Calculated properties

TaAgCu2 in Fm-3m; DFT (PBEsol); volume: 14.0 Å³/atom
TaLiNaCsS4 in I-4; AM05; volume: 27.9 Å³/atom
WSiGe in P3212; hybrid DFT (HSE06); volume: 14.1 Å³/atom
SrBaTeBr2 in P2/m; PBEsol+D3; volume: 35.8 Å³/atom
HgMg3Se4 in R-3m; DFT (r2SCAN); volume: 21.4 Å³/atom
SnLi2BeS4 in I-4; DFT (r2SCAN); volume: 19.7 Å³/atom
BiIn2LaTe4 in P2/m; DFT (r2SCAN); volume: 35.9 Å³/atom
ZrHfCTe in P-6m2; rSCAN; volume: 17.8 Å³/atom
Co2NbB2 in I4/mmm; r2SCAN+rVV10; volume: 9.5 Å³/atom
RbCs3As4H4 in P1; DFT (r2SCAN); volume: 28.9 Å³/atom
In4Cr in Im-3m; hybrid DFT (HSE06); volume: 23.4 Å³/atom
AlSc2Ga2N5 in R3m, under 6 GPa pressure; PET-OMat-S (machine-learned potential); volume: 9.9 Å³/atom
La2PBr2 in C2/m; vdW-DF-cx; volume: 31.0 Å³/atom
Rh2Ba2Si in R-3m; DFT (PBEsol); volume: 29.2 Å³/atom
YZnP in P-6m2; SevenNet-0 (machine-learned potential); volume: 18.9 Å³/atom
In4Rb in I4/mmm; DFT (PBEsol); volume: 30.1 Å³/atom